According to PBE, TiN (space group #187) has a mean density of states in a window of roughly ±0.4 eV centred on E$_F$ of 0.619 states/eV per atom, a spin polarization near the Fermi level of 21.44 % and a largest single-site spin moment (m$_{max}$) of 0.317 μ_B.

According to r2SCAN, FeNiSi$_4$ (space group #166) has a mean density of states in a window of roughly ±0.4 eV centred on E$_F$ of 0.397 states/eV per atom.

At the PBEsol level, Si-site As (6-fold site) in IrNi$_3$Ge$_2$Si$_2$ (space group #6) (12.5% As) shows a mean density of states in a window of roughly ±0.4 eV centred on E$_F$ of 0.311 states/eV per atom.

At the revPBE level, Cl substituting for C in HfZrC2 (space group R-3m) (1 in 14) shows a mean density of states in a window of roughly ±0.4 eV centred on E$_F$ of 0.184 states/eV per atom.

According to r2SCAN, TiCo$_2$Be (space group #225) has a mean density of states in a window of roughly ±0.4 eV centred on E$_F$ of 0.218 states/eV per atom.

According to PBE, ZrCS (space group #12) has a mean density of states in a window of roughly ±0.4 eV centred on E$_F$ of 0.254 states/eV per atom.

At the PBE level, Sn-site As (site 2 of 7) in Ge$_5$Sn$_7$ (space group #8) (7.14% As) shows a mean density of states in a window of roughly ±0.4 eV centred on E$_F$ of 0.231 states/eV per atom.

According to LAK, Li (space group Cmcm) has a mean density of states in a window of roughly ±0.4 eV centred on E$_F$ of 0.415 states/eV per atom.

According to r2SCAN, Na substituting for Zr in alpha-Zr (space group P63/mmc) (1 in 36) has a mean density of states in a window of roughly ±0.4 eV centred on E$_F$ of 0.976 states/eV per atom.

According to PBEsol, ordered Hf$_{0.5}$Ti$_{0.5}$Si$_{0.5}$Ge$_{0.5}$ (space group #6) has a mean density of states in a window of roughly ±0.4 eV centred on E$_F$ of 0.357 states/eV per atom.

According to PBEsol, Tl-site Sn in B2 MgTl (12.5% Sn) has a mean density of states in a window of roughly ±0.4 eV centred on E$_F$ of 0.387 states/eV per atom.

According to LDA, TaMoSe$_3$Te (space group #156) (remark: doubtful) has a mean density of states in a window of roughly ±0.4 eV centred on E$_F$ of 0.472 states/eV per atom.

At the PBE+D3(BJ) level, NbMoS$_3$Se (space group #156) shows a mean density of states in a window of roughly ±0.4 eV centred on E$_F$ of 0.363 states/eV per atom.

At the r2SCAN level, P-site Se in In$_3$P$_2$As (space group #164) (1 in 8) shows a mean density of states in a window of roughly ±0.4 eV centred on E$_F$ of 0.376 states/eV per atom.

According to LDA, TiTaAl6 (space group Cmmm) has a mean density of states in a window of roughly ±0.4 eV centred on E$_F$ of 0.318 states/eV per atom.

According to LDA, ordered Zr$_{0.2}$Ti$_{0.8}$N (space group #87) has a mean density of states in a window of roughly ±0.4 eV centred on E$_F$ of 0.416 states/eV per atom.